Computed values

Crystal & System & Theory & Remark & Result \\
\hline
tantalum as an impurity at the Σ = 11 (332) symmetrical tilt boundary about [11̄0] in b.c.c. molybdenum & GB solute coverage = 1.07 atoms nm⁻² & r2SCAN & this method missed its lab check & segregation energy at the most favorable segregation site, referenced to the lowest-energy bulk Mo site (negative means segregation is favorable) -0.11 eV \\
O diffusion along the coincidence interface of Mo(110) with Ta-terminated WC-type TaN(0001) & matched at 15:14 surface cells, rotated by 0.4°, TaN strained by 1.4% and -0.7% & RPBE & the same calculation in r2SCAN missed its lab check; an idealized interface & E_seg relative to the most stable bulk Mo site (negative = bound) -2.33 eV \\